{"formula": "WFe2", "sg": "P63/mmc", "xc": "DFT (r2SCAN)", "density ρ [g/cm³]": 12.68, "formation energy ΔEcp relative to the most competing phases [meV/atom]": 133, "cohesion energy [eV atom⁻¹]": 5.63, "DOS at EF [per eV per atom]": 0.66}
{"formula": "CuPS3", "sg": "P42/mnm", "xc": "r2SCAN+rVV10", "density ρ [g/cm³]": 3.11, "formation energy ΔEcp relative to the most competing phases [meV/atom]": -6, "cohesion energy [eV atom⁻¹]": 3.69}
{"formula": "Na2ZrGe2O7", "sg": "P-1", "xc": "DFT (r2SCAN)", "density ρ [g/cm³]": 4.06, "formation energy ΔEcp relative to the most competing phases [meV/atom]": -6, "cohesion energy [eV atom⁻¹]": 5.34}
{"formula": "K3AlF6", "sg": "Fm-3m", "xc": "DFT (r2SCAN)", "density ρ [g/cm³]": 2.75, "formation energy ΔEcp relative to the most competing phases [meV/atom]": 18, "cohesion energy [eV atom⁻¹]": 4.56}
{"formula": "zirconium tantalum nitride (ZrTa3N6)", "sg": "P2_1/m", "xc": "DFT (r2SCAN)", "density ρ [g/cm³]": 11.63, "formation energy ΔEcp relative to the most competing phases [meV/atom]": 47, "cohesion energy [eV atom⁻¹]": 7.19, "DOS at EF [per eV per atom]": 0.13}
{"formula": "double perovskite Ca2InOsO6", "xc": "DFT (r2SCAN)", "density ρ [g/cm³]": 6.53, "formation energy ΔEcp relative to the most competing phases [meV/atom]": 0, "cohesion energy [eV atom⁻¹]": 5.42}
{"formula": "NiAlTeO6", "sg": "P4_2nm", "xc": "r2SCAN+U", "density ρ [g/cm³]": 5.75}
{"formula": "InNbO3", "sg": "R-3", "xc": "DFT (r2SCAN)", "density ρ [g/cm³]": 4.81, "formation energy ΔEcp relative to the most competing phases [meV/atom]": 60, "cohesion energy [eV atom⁻¹]": 5.75}